Within DFT-r2SCAN, MgGeN2 (P3m1) (-1% uniaxial strain along [0001]) is found to have a cell volume per atom of 11.9 Å3/atom.
WRuN (C2/m) was studied in r2SCAN+SOC, where its cell volume per atom equals 11.5 Å3/atom.